formula  symmetry  case  method  remark  result
amorphous In-Ga-Zn-O (In:Ga:Zn = 1:2:1)  -  O atom (bonded to 2 In and 1 Ga; 3.12 Å from the defect) at an O vacancy holding one H (charge -1; as H on metal; the missing O was bonded to 2 In and 1 Ga; nearest metals Zn at 1.6 Å, Ga at 1.7 Å, In at 2.3 Å, In at 2.5 Å and In at 3.7 Å)  r²SCAN  such values missed their lab check; a learned potential made the glass; metals trap two of the electrons, and in HSE06 such forms are almost never as stable as charge +1  ¹⁷O quadrupole coupling C_Q (eQV_zz/h) 5.18 MHz; η (EFG) 0.37
c-In2O3  -  N-W pair (N_O–W_In), charge +2, C1 symmetry  r²SCAN  -  N-W bond distance at the defect site 1.798 Å; total spin magnetic moment 0 μ_B
cubic TaC  Fm-3m  -  PBEsol + non-self-consistent spin-orbit coupling on rescaled r²SCAN geometries  not checked against measurements  bulk ballistic G/A along [111] (T = 300 K) 1.14 ×10¹⁵ S/m²
initially bare Si(100), with buckled dimers (p(2×2)), then modified (added Br: 1.7 per nm²)  -  recoil ejection of SiBr from the surface, kick along the outward normal to the group SiBr as a whole, which has 3 Si-Si bonds to the surface and whose Si lies 2.08 Å below the highest atom, 1.18 nm² cell at 0 K  r²SCAN molecular dynamics  this method missed its lab check on differences between elements' cohesive energies; a weaker kick already tears the group apart; the threshold for a recoil of one of its atoms alone could be quite different  minimum recoil energy for ejection 16.5 eV; threshold recoil energy as a multiple of the removal energy without relaxation 2.75
baddeleyite (ZrO2)  -  W incorporated on the Zr sublattice, charge +1, spin 1/2, about C1 symmetry, nucleus: Zr with 7 O at 2.05 to 2.27 Å, 3.44 Å from the atom with the most spin  HSE06  hardly checked against measurements for such a metal; the isotropic part lacks core polarization  b(⁹¹Zr) (axial hf coupling, A∥ = a + 2b) -1.17 MHz
O(2×2)/Ru(0001) surface with hcp-site O at 1/4 ML coverage  -  surface Ru atom (bonded to O and 9 Ru, and to Cl of the adsorbate; 1.1 Å below the adsorbate-free surface's top heavy atom; one of 2 alike) beside intact adsorbed WCl5, coverage 0.99 per nm²  RPBE ΔSCF on r²SCAN+rVV10 geometries  its lab check passed, but had no case like this  Ru 3d5/2 core-level binding energy relative to EF (calibrated against one experimental peak) 280.13 eV; XPS chemical shift of Ru 3d5/2 from the substrate component 0.14 eV
product complex (PC) for the abstraction Ta(CH3O)5(g) + NH2(g) → Ta(CH3O)4(HCHO)(g) + NH3(g)  -  doublet  r²SCAN-D4//ωB97X-D3(BJ)  not checked against measurements  enthalpy relative to the separated reactants at 298 K -132.7 kJ/mol
cubic Y2O3  -  Al-Hf pair (Al_Y–Hf_Y), charge -1, C1 symmetry  r²SCAN  -  mean separation of the defect's aluminum atom from 2 neighbouring oxygen atoms 1.775 Å; total spin magnetic moment 0 μ_B
zinc-blende GaP  F-43m  interstitial Ga, charge +3, atom: P with 5 Ga at 2.38 to 2.53 Å, 2.4 Å from the defect  r²SCAN ΔSCF  such values missed their lab check, which had only other elements; one k-point can split like atoms by about 0.3 eV  P 2p core-level binding energy shift from the defect-free crystal 1.20 eV; initial-state term of ΔEB(P 2p) (defective minus perfect crystal) 1.30 eV; final-state relaxation contribution to the P 2p BE shift from the perfect-lattice value -0.10 eV
clean Ge(111)-2×2 with adatoms  -  reaction PH2C(CH3)3(g) → PHC(CH3)3* + H* (dissociative adsorption; PHC(CH3)3 goes to the Ge rest atom and H to the Ge adatom) at an adatom and the nearest rest atom (bare Ge and bare Ge), 1.66 nm² cell  rev-vdW-DF2//r²SCAN+rVV10  r2SCAN+rVV10 missed its lab check on barriers  energy barrier measured from the adsorbed state 0.46 eV; transition-state energy relative to the separated reactants -0.16 eV; activation energy of the reverse reaction 0.57 eV; energetic span of the reaction path (largest rise from any state to a later one) 0.46 eV
cubic BAs  F-43m  Si-H pair (Si_As–H_i), charge 0, Cs symmetry, local vibrational mode: the 3rd highest of 9  PBEsol at r²SCAN's lattice  -  harmonic frequency calculated in the 64-atom host supercell with one k-point 779 cm-1
aqueous reaction NH2OH + H16OSi10 (SMILES O[SiH]1[SiH]2[SiH2][SiH]3[SiH2][SiH]([SiH2]2)[SiH2][SiH]1[SiH2]3) → H17NO2Si10 (SMILES NO[Si]1(O)[SiH]2[SiH2][SiH]3[SiH2][SiH]([SiH2]2)[SiH2][SiH]1[SiH2]3) + H2  -  undissociated molecules at 1 mol/L in pure water, no explicit solvent  LC-ωPBE-D3(BJ)/SMD//B3LYP-D4  checked against only a few measurements  ΔG at 25 °C -60.7 kJ/mol